First-principles data

Calculations on CH3C(CH3)O/Al3Ti(110) (Al-terminated) with rev-vdW-DF2 yield a shortest bond from adsorbate C to surface Al of 2.01 Å, a shortest bond from adsorbate O to surface Al of 1.81 Å, a shortest bond from adsorbate O to surface Ti of 2.20 Å, a longest C-C bond length within the adsorbate of 1.52 Å and a C-O bond length within the adsorbate of 1.51 Å.
Calculations on Al-terminated θ-CuAl2(001) with adsorbed cyclo[CH2CH2CH2CHCH2CH2CHCH] with rev-vdW-DF2 yield a shortest bond from adsorbate C to surface Al of 2.04 Å and a longest C-C bond length within the adsorbate of 1.55 Å.
With rev-vdW-DF2, we obtain for CH2CHC on Al-terminated γ-TiAl(110) a shortest bond from adsorbate C to surface Al of 2.08 Å, a shortest bond from adsorbate C to surface Ti of 2.08 Å, a longest C-C bond length within the adsorbate of 1.43 Å and a longest C-H bond length within the adsorbate of 1.10 Å.
Calculations on CH3CH2CHC/RuAl(100) (Al-terminated) with rev-vdW-DF2 yield a shortest bond from adsorbate C to surface Al of 1.94 Å, a shortest bond from adsorbate C to surface Ru of 2.20 Å and a longest C-C bond length within the adsorbate of 1.53 Å.
Calculations on C2 adsorbed on Al/Sc-terminated Al3Sc(111) with rev-vdW-DF2 (remark: the surface itself rearranges) yield a shortest bond from adsorbate C to surface Al of 2.02 Å, a shortest bond from adsorbate C to surface Sc of 2.23 Å and a C-C bond length within the adsorbate of 1.37 Å.
With rev-vdW-DF2, we obtain for chain-C6 adsorbed on Al/Rh-terminated RhAl(110) (chain-C6: a chain of bare carbon atoms) a shortest bond from adsorbate C to surface Al of 1.92 Å, a shortest bond from adsorbate C to surface Rh of 2.25 Å and a longest C-C bond length within the adsorbate of 1.33 Å.
With rev-vdW-DF2, we obtain for CH3CHC/Al3Ta(110) (Al-terminated) a shortest bond from adsorbate C to surface Al of 1.95 Å, a shortest bond from adsorbate C to surface Ta of 2.24 Å, a longest C-C bond length within the adsorbate of 1.50 Å and a longest C-H bond length within the adsorbate of 1.11 Å.
Calculations on cyclo[C(CHCH3)CHCHCHCH] adsorbed on Al/Ni-terminated NiAl(110) precovered with 2.1 I per nm² (A = 0.94 nm²) with rev-vdW-DF2 yield a shortest bond from adsorbate C to surface Al of 2.11 Å, a shortest bond from adsorbate C to surface Ni of 2.11 Å and a longest C-C bond length within the adsorbate of 1.52 Å.
With r2SCAN+rVV10, we obtain for CF adsorbed on bare α-Al2O3(0001) (coverage 0.73 per nm², intact) (remark: at best metastable, as a reacted form is lower in r2SCAN+rVV10) a shortest bond from adsorbate C to surface Al of 1.91 Å, a shortest bond from adsorbate C to surface O of 1.48 Å and a largest change in C-F bond length on adsorption of 0.062 Å.